Computed values

When NiMnTi2N4 [P4/mmm] is calculated with r2SCAN, the highest magnetic moment on any atom is 3.26 μB, the μ_0M_s is 0.56 T, the magnitude of the spin polarization at the Fermi level is 4 % and the E(lowest non-FM order) − E(FM) is -204 meV per magnetic atom. We ran r2SCAN on PdRuMoO6 [P-1] (remark: the magnetic order is undecided) and found that its highest magnetic moment on any atom is 1.00 μB, its μ_0M_s is 0.23 T, its magnitude of the spin polarization at the Fermi level is 78 % and its E(lowest non-FM order) − E(FM) is 1 meV per magnetic atom. When Mn4Ni2PdCu9 [P4/mmm] is calculated with r2SCAN, the highest magnetic moment on any atom is 3.85 μB, the μ_0M_s is 0.00 T, the magnitude of the spin polarization at the Fermi level is 0.00 % and the E(lowest non-FM order) − E(FM) is -77 meV per magnetic atom. We ran r2SCAN+U+rVV10 on Mn2SnSiO6 [Pna2_1] and found that its highest magnetic moment on any atom is 4.03 μB, its μ_0M_s is 0.00 T and its E(lowest non-FM order) − E(FM) is -38 meV per magnetic atom. We ran r2SCAN on Mo2CoSn [P3] and found that its highest magnetic moment on any atom is 2.01 μB and its magnitude of the spin polarization at the Fermi level is 23 %. We ran r2SCAN+U on Na2Mn3SiO6 [P31m] and found that its highest magnetic moment on any atom is 4.02 μB, its μ_0M_s is 0.00 T and its E(lowest non-FM order) − E(FM) is -77 meV per magnetic atom. When Fe2B3 [Cmcm] is calculated with r2SCAN, the highest magnetic moment on any atom is 2.29 μB, the μ_0M_s is 0.00 T, the magnitude of the spin polarization at the Fermi level is 0.00 % and the E(lowest non-FM order) − E(FM) is -27 meV per magnetic atom. We ran r2SCAN+U+rVV10 on MnFeO2(OH) [I4_1/a] and found that its highest magnetic moment on any atom is 4.10 μB, its μ_0M_s is 0.97 T and its E(lowest non-FM order) − E(FM) is -199 meV per magnetic atom. We ran r2SCAN on Sr2La2Fe8Ge3Si5 [P4mm] and found that its highest magnetic moment on any atom is 2.63 μB, its μ_0M_s is 0.00 T, its magnitude of the spin polarization at the Fermi level is 0.00 % and its E(lowest non-FM order) − E(FM) is -11 meV per magnetic atom. When SrLa2MnO6 [P21/c] is calculated with r2SCAN+U, the highest magnetic moment on any atom is 2.65 μB, the μ_0M_s is 0.00 T and the E(lowest non-FM order) − E(FM) is -1 meV per magnetic atom. When CsBeVS3 [P2_1/m] is calculated with HSE06 (remark: the magnetic order is undecided), the highest magnetic moment on any atom is 1.75 μB, the μ_0M_s is 0.17 T and the E(lowest non-FM order) − E(FM) is 0.0 meV per magnetic atom. We ran r2SCAN on Ni3PdO4 [Cmmm] and found that its highest magnetic moment on any atom is 1.59 μB and its μ_0M_s is 0.00 T.